Simulation summary

| Compound | Case | Method | Remark | Result |
|---|---|---|---|---|
| amorphous InGaZnO4 of low density (5.24 g/cm³) | Ga atom (bonded to 4 O; 3.18 Å from the defect) at interstitial H (charge -1; as H on metal; nearest metals Ga at 1.6 Å, Zn at 3.1 Å, Zn at 3.2 Å, Ga at 3.2 Å and Zn at 3.3 Å) | HSE06 on r2SCAN geometries | such values missed their lab check; a learned potential made the glass; usually not the lowest form at this charge; the sign means little, as η is near 1 | quadrupole interaction constant C_Q of the ⁷¹Ga nucleus 20.4 MHz |
| low quartz (silica) | boron substitutional on silicon (B_Si), 0 charge state, S = 1/2, symmetry close to C1 | DD-PBE0 on HSE06 geometries | - | total net spin on boron atoms 0.00 electrons; total net spin on oxygen atoms 1.00 electrons; total net spin on silicon atoms 0.00 electrons |